{"formula": "TiSnO4", "sg": "I41/amd", "xc": "HSE06+BSE", "binding energy of the lowest Q = 0 exciton [eV]": 0.743, "index of refraction n at a wavelength of 589 nm accounting for electron-hole attraction": 2.172}
{"formula": "HfTi2O6", "sg": "P-31m", "xc": "HSE", "theoretical direct band gap [eV]": 4.514}
{"formula": "Cd4Pt2InAl", "sg": "P-6m2", "xc": "SG4", "theoretical energy gap [eV]": 0.00}
{"formula": "PdRh2Pt", "sg": "I-4m2", "xc": "GGA-PBEsol", "E_form [eV atom⁻¹]": 0.02}
{"formula": "wurtzite magnesium telluride", "sg": "P63mc", "xc": "r²SCAN", "κ_l,avg (300 K) [W/mK]": 16.14, "lattice thermal conductivity κ_⊥ (normal to c) at 300 K [W/mK]": 15.07, "phonon thermal conductivity along the c-axis at 300 K [W/mK]": 18.27, "direction-averaged lattice contribution to the thermal conductivity at 300 K with every element isotopically pure [W/mK]": 17.04}
{"formula": "Zn4SSe2Te", "sg": "I-42m", "case": "-1% uniaxial strain along [001]", "xc": "GGA-PBEsol", "lowest ω_opt(Γ) (< 0 if imaginary) [1/cm]": 66.24}
{"formula": "In4O5Te", "sg": "C2/m", "xc": "r²SCAN", "density of states N(E) averaged over approximately E_F ± 0.2 eV [states/eV per atom]": 0.085}
{"formula": "B4As3P", "sg": "Cm", "xc": "MS-B86bl", "theoretical energy gap [eV]": 1.28}
{"formula": "Ra2ZnSO6", "sg": "Fm-3m", "xc": "HSE", "elastic modulus C11 [GPa]": -398.2, "elastic modulus C12 [GPa]": 394.1, "elastic modulus C44 [GPa]": 100.6}
{"formula": "silver(I) oxide", "sg": "Pnma", "xc": "GGA-PBEsol", "density of states N(E) averaged over approximately E_F ± 0.4 eV [states/eV per atom]": 0.253}
{"formula": "CdTiBr6", "sg": "R-3", "xc": "GGA-PBEsol", "Debye temperature derived from elastic moduli [K]": 189.1}
{"formula": "magnesium orthogermanate", "sg": "Imma", "xc": "r²SCAN", "E_form [eV atom⁻¹]": -2.52}
{"formula": "InGaAl2N4", "sg": "Cm", "xc": "GGA-PBEsol", "static dielectric constant ε_0": 10.2}
{"formula": "Y5Ag", "sg": "P4/mmm", "xc": "vdW-DF3-opt1", "volume [Å3/atom]": 28.3}
{"formula": "Hg3ZnSeTe3", "sg": "Pmm2", "xc": "r²SCAN", "remark": "without LO-TO splitting", "highest Γ-point phonon frequency [1/cm]": 177}
{"formula": "NbV3O10", "sg": "P1", "xc": "GGA-PBEsol", "E_form [eV atom⁻¹]": -2.37}